Computed values

Crystal  Symmetry  System  Functional  Remark  Result
CoRu3Ni3  Imm2  -  r²SCAN  -  mean density of states in a window of roughly ±0.4 eV centred on EF 1.146 states/eV per atom; spin polarisation of the electronic states near the Fermi level -20.75 %; largest single-site spin moment (m_max) 2.062 μ_B
Bi₅SbS₃Te₆  -  substitutional Se on the Te site (SeTe) (site 2 of 6) in a sheet, 1 out of 12  HSE06  doubtful: it includes the strain energy of another functional's geometry  ΔE_sub -0.38 eV
Cs2PdSb2  C2/c  -  GW (G₀W₀@r2SCAN)  -  calculated maximum gap around the Fermi energy 1.328 eV; calculated gap between the highest occupied and lowest unoccupied levels 1.328 eV
AlAg₂BaSe₄  #23  -  PBEsol  -  cell volume per atom 24.8 Å³/atom
Cs8K2Cu2O4TeS  I4/mmm  -  r²SCAN  -  mixing enthalpy with respect to P4/mmm Cs₄KCuO₂Te and P4/mmm Cs₄KCuO₂S -0.854 meV atom⁻¹
Ga₂Ag₅Ba  #71  -  BEEF-vdW  -  mean density of states in a window of roughly ±0.2 eV centred on EF 0.462 states/eV per atom
Ir₅MnMg₂B₂  #127  neutral Ir antisite on the Mn site (IrMn), 40 atoms per supercell, pure elements as reference  PBEsol  not the ground state  E_f 1.36 eV
BiMg₂O₄  #141  neutral Mg vacancy (VMg), 28 atoms per supercell, pure elements as reference  HSE06  doubtful: it includes the strain energy of another functional's geometry  E_f 6.43 eV